Computed values

According to vdW-DF2, a neutral vacant cobalt site (8-fold site) in Fe₃Co₂Ga₃ [R3m] (48-atom cell) has a DOS within ~0.4 eV of E_F of 0.892 states/eV per atom, a DOS spin polarization near E_F of 0.18 %, a net μ_spin per cell of 1.932 μ_B and a highest spin magnetic moment among all atomic sites of 2.446 μ_B.
At the B3LYP level, a neutral selenium-on-cadmium antisite defect (site 5 of 8) in ordered CdS₀.₂₅Se₀.₇₅ [Pm] (32-atom cell) shows a calculated widest band gap in the vicinity of the Fermi level of 1.670 eV and a calculated ε(lowest unoccupied) − ε(highest occupied) of 1.670 eV.